First-principles data

We ran harmonic transition-state theory on r²SCAN+rVV10//rev-vdW-DF2 on dissociation of adsorbed SiH2I2 into SiH2I* and I* on the Ru/Si-terminated (110) surface of CsCl-type RuSi at a Cl precoverage of 7.2 nm⁻² (0.97 nm² surface supercell) (remark: the same calculation in rev-vdW-DF2 missed its lab check on clean surfaces' barriers; the surface itself rearranges; any barrier to entering the layer is left out; only an estimate, as no saddle converged) and found that its decadic logarithm of the reactive sticking coefficient at 300 °C in the absence of blocking by the layer is -2.1.
We ran harmonic transition-state theory on RPBE//rev-vdW-DF2 on the surface reaction Al(CH3)2Cl(a) → Al(CH3)Cl(a) + CH3(a) on Al-terminated Al3Ti(110) with Br preadsorbed at 8.6 atoms nm⁻² (1.4 nm² surface supercell) (remark: the layer has a lower arrangement that the search missed; counts from the reactant's rearranged layer; the top may be too high, as its layer is in a higher form than the reactant's; may include a further rebuilding of the surface; a lower path, on which other bonds change too, may exist; only an estimate, as no saddle converged; may be too fast, as any rise to the separated fragments isn't counted) and found that its decadic logarithm of the reactive sticking coefficient at 300 °C in the absence of blocking by the layer is -55.8.
We ran harmonic transition-state theory on r²SCAN+rVV10//rev-vdW-DF2 on the reaction Ir(EtCp)(chd)* → Ir(EtCp)* + chd* on Ir(111) precovered with 5.6 NH per nm² (1.61 nm² cell, chd: 1,3-cyclohexadiene) (remark: the same calculation in rev-vdW-DF2 missed its lab check on clean surfaces' barriers; the surface itself rearranges; counts from the reactant's rearranged layer; the top may be too high, as its layer is in a higher form than the reactant's; the search may have missed a lower arrangement of the layer; DFT didn't follow the whole path; may be too fast, as any rise to the separated fragments isn't counted) and found that its decadic logarithm of the reactive sticking coefficient at 300 °C in the absence of blocking by the layer is -16.4.
When the reaction Rh(acac)(CO)2* → Rh(acac)(CO)* + CO* on Rh(111) precovered with 7.6 CO per nm² (1.57 nm² cell, acac: acetylacetonate) is calculated with harmonic transition-state theory on RPBE//rev-vdW-DF2 (remark: may be too fast, as any rise to the separated fragments isn't counted), the decadic logarithm of the reactive sticking coefficient at 300 °C in the absence of blocking by the layer is -12.4.
We ran harmonic transition-state theory on RPBE//rev-vdW-DF2 on the NbF4–F bond-breaking step NbF5* → NbF4* + F* on Si-terminated NbSi2(10-12) with 6.5 CH3 nm⁻² preadsorbed (1.53 nm² surface supercell) (remark: the surface itself rearranges; the layer rearranges into a higher form than its reference, and a lower one may exist; may include a further rebuilding of the surface; only an estimate, as no saddle converged; may be too fast, as any rise to the separated fragments isn't counted) and found that its decadic logarithm of the reactive sticking coefficient at 300 °C in the absence of blocking by the layer is -27.8.
We ran harmonic transition-state theory on r²SCAN+rVV10//rev-vdW-DF2 on the reaction Sc(acac)3* → Sc(CH3C(O)CHC(CH2)O)(acac)2* + H* on Al/Sc-terminated Al3Sc(111) precovered with 10.3 Sc per nm² (2.03 nm² cell, acac: acetylacetonate) (remark: the same calculation in rev-vdW-DF2 missed its lab check on clean surfaces' barriers; the surface itself rearranges; may be too fast, as any rise to the separated fragments isn't counted) and found that its log10 of the reactive sticking probability at 300 °C is 0.0.
We ran harmonic transition-state theory on r²SCAN+rVV10//rev-vdW-DF2 on CH3CH2OH* → CH3CHOH* + H* on Ru(0001) with 1.9 chd per nm² (1.59 nm² cell, chd: 1,3-cyclohexadiene) (remark: the same calculation in rev-vdW-DF2 missed its lab check on clean surfaces' barriers; any barrier to entering the layer is left out) and found that its decadic logarithm of the reactive sticking coefficient at 300 °C in the absence of blocking by the layer is -3.8.
We ran harmonic transition-state theory on optB88-vdW//rev-vdW-DF2 on the reaction SiH2I2* → SiHI2* + H* on Si-terminated PtSi(011) (axes b < a < c) precovered with 3.8 CH3 per nm² (1.58 nm² surface supercell) (remark: the same calculation in rev-vdW-DF2 missed its lab check on clean surfaces' barriers; any barrier to entering the layer is left out) and found that its decadic logarithm of the reactive sticking coefficient at 300 °C in the absence of blocking by the layer is -0.8.
When the reaction Co(iPr-dad)2* → Co(iPr-dad)* + iPr-dad* on Co/Si-terminated CoSi(100) precovered with 3.8 I per nm² (1.56 nm² cell, iPr-dad: 1,4-diisopropyl-1,4-diazabutadiene) is calculated with harmonic transition-state theory on rev-vdW-DF2 (remark: this method missed its lab check on clean surfaces' barriers; the barrier may be too high, as the path starts above the reactants' lowest state; the search may have missed a lower arrangement of the layer; a lower path may have been missed; any barrier to entering the layer is left out; DFT didn't follow the whole path; may be too fast, as any rise to the separated fragments isn't counted), the decadic logarithm of the reactive sticking coefficient at 300 °C in the absence of blocking by the layer is -1.9.
When the reaction Al(CH3)2Cl* → Al(CH3)Cl* + CH3* on Al-terminated γ-TiAl(110) precovered with 17.5 Al per nm² (1.37 nm² surface supercell) is calculated with harmonic transition-state theory on rev-vdW-DF2 (remark: this method missed its lab check on clean surfaces' barriers; the barrier may be too high, as the path starts above the reactants' lowest state; may be too fast, as any rise to the separated fragments isn't counted), the log10 of the reactive sticking probability at 300 °C is -0.4.
We ran harmonic transition-state theory on RPBE//rev-vdW-DF2 on WF6* → WF5* + F* on Si-terminated tetragonal WSi2(112) with 14.5 preadsorbed Si atoms/nm² (1.24 nm² surface supercell) (remark: the search may have missed a lower arrangement of the layer; the saddle is mainly another motion than the bond's breaking; may be too fast, as any rise to the separated fragments isn't counted) and found that its log10 of the reactive sticking probability at 300 °C is -6.7.
We ran harmonic transition-state theory on RPBE//rev-vdW-DF2 on the reaction Co(acac)2* → Co(CH3C(O)CHC(CH2)O)(acac)* + H* on Si-terminated CoSi2(111) precovered with 2.7 acac per nm² (1.49 nm² cell, acac: acetylacetonate) (remark: the barrier may be far too high, as the path may not begin at the reactant's lowest pose; the surface itself rearranges; the layer rearranges into a higher form than its reference, and a lower one may exist; the search may have missed a lower arrangement of the layer; may be too fast, as any rise to the separated fragments isn't counted) and found that its decadic logarithm of the reactive sticking coefficient at 300 °C in the absence of blocking by the layer is -30.5.